Crystal & Case & Functional & Remark & Transition level below conduction band (+1/-1) [eV] \\
\hline
N_O defect in amorphous InGaZnO4 with a low mass density of 5.24 g cm⁻³ & oxygen position formerly bound to gallium (1.91 Å), zinc (1.95 Å) and indium (2.17 Å) & HSE06 & a learned potential made the glass; not checked against measurements, and a related check on crystals missed; the RPA puts such levels lower in energy; one site in one model & 1.47 \\